formula  symmetry  system  functional  remark  result
3C-SiC  F-43m  N on C's site next to a vacancy of Si, 3C polytype, charge -1, spin 1, about C3v symmetry, nucleus: Si with 4 C at 1.82 to 1.91 Å, 1.82 Å from the atom with the most spin, mean of 3 alike  HSE06  -  ∫(ρ↑ − ρ↓) dV over the atom's Voronoi cell 0.002 electrons; PAW-sphere s spin population of the atom -0.003 electrons; l = 1 component of the spin population in the atom's PAW sphere -0.006 electrons; d-orbital spin population in the atom's PAW sphere 0.007 electrons
anatase TiO2  I41/amd  Mn on Ti's site, charge +1, spin 2, about Cs symmetry  r2SCAN on HSE06 geometries  a lower, rearranged state exists; a state with opposed spins is lower; the ground state is unsure  total net spin on manganese atoms 2.71 electrons; total net spin on oxygen atoms 1.26 electrons; total net spin on titanium atoms 0.02 electrons
amorphous oxide with a metal composition of In:Ga:Zn = 3:2:1  -  O atom (bonded to 4 In; 3.61 Å from the defect) at interstitial H (charge -1; as a hydroxyl; nearest metals Ga at 2.5 Å, In at 2.6 Å, Zn at 2.6 Å, Zn at 3.0 Å and In at 3.1 Å)  LAK on r2SCAN geometries  such values missed their lab check; a learned potential made the glass; it may ionize in a larger cell; metals trap two of the electrons, and in HSE06 such forms are almost never as stable as charge +1; includes a lasting rearrangement of the glass  nuclear quadrupole coupling constant C_Q of ¹⁷O -1.25 MHz
monoclinic HfO$_2$  #14  N–vacancy defect pair (N$_{\mathrm{O}}$–Va$_{\mathrm{O}}$), on the O site with 4 Hf neighbours at a mean 2.20 Å and the O site with 4 Hf neighbours at a mean 2.20 Å, net spin 0 μB at charge -1 and 1 μB at charge -2, in a metastable form at charge -2  HSE06  the pair isn't bound at some charges; such energies were too low in their lab check  vertical defect-to-conduction-band transition energy, initial charge -2 0.84 eV